Simulation summary

compound & system & functional & remark & result \\
\hline
InAlP$_2$:Te (space group P-4m2) with Te substituting 1.56% of P, [Te_P] = 3.4×10²⁰ cm⁻³ & periodically doped ordered alloy, neutral impurities, r2SCAN cell parameters from before doping, excluding SOC & TASK on r2SCAN geometries & not checked against measurements & energy of the conduction-band valley on the Γ→Z line at 0.21 of its length relative to the CB minimum, undoped host 0.109 eV; Δ energy of the conduction valley 0.21 of the way from Γ to Z above the CBM, doped vs. undoped 0.014 eV; energy of the R conduction valley above the CBM, undoped host 0.103 eV; shift on doping of the R conduction valley relative to the conduction band minimum 0.018 eV \\
InAlP$_2$ (P-4m2) containing 1.4×10²¹ Sn atoms/cm³ in place of 12.5% of the In atoms & periodically doped ordered alloy, neutral impurities, r2SCAN cell parameters from before doping, excluding SOC & LAK on r2SCAN geometries & not checked against measurements; its carriers are neither clearly free nor bound & energy of the conduction-band valley on the Γ→Z line at 0.21 of its length relative to the CB minimum, undoped host 0.137 eV; Δ energy of the conduction valley 0.21 of the way from Γ to Z above the CBM, doped vs. undoped -0.007 eV; energy of the R conduction valley above the CBM, undoped host 0.324 eV \\
InAlP2 (P-4m2) with Be on 6.25% of the Al sites (6.8×10²⁰ cm⁻³) & ordered alloy, periodic array of neutral dopants, at the undoped r2SCAN lattice, no spin-orbit coupling & DFT-r2SCAN & not checked against measurements & energy of the conduction-band valley on the Γ→Z line at 0.21 of its length relative to the CB minimum, undoped host 0.133 eV; Δ energy of the conduction valley 0.21 of the way from Γ to Z above the CBM, doped vs. undoped -0.012 eV; energy of the R conduction valley above the CBM, undoped host 0.264 eV; shift on doping of the R conduction valley relative to the conduction band minimum -0.034 eV \\